compound, symmetry, system, method, remark, result
Mo5Si3, I4/mcm, "Cl on Si's site, the 8h Si site", r2SCAN, not checked against measurements, "ΔEf relative to the most stable Cl site (Mo-rich limit set by E_f = 0 for a native defect) 0.00 eV; ΔEf relative to the most stable Cl site (Si-rich limit set by E_f = 0 for a native defect) 1.62 eV; E_f − E_f,min for Cl sites at mid-range chemical potentials 0.21 eV"
Al1 Sc1, Pm-3m, chlorine displaced off-center from the aluminum lattice site, RPBE, not checked against measurements, "ΔEf relative to the most stable Cl site (Sc-rich limit set by E_f = 0 for a native defect) 0.00 eV; ΔEf relative to the most stable Cl site (Al-rich limit set by E_f = 0 for a native defect) 0.15 eV; E_f − E_f,min for Cl sites at mid-range chemical potentials 0.00 eV"